Calculated properties

Within r²SCAN, ReCs2F7 [C2/c, monoclinic] is found to have a Re quadrupolar coupling magnitude of 1020 MHz and a position of the highest-frequency peak in the rhenium NQR spectrum of 299 MHz.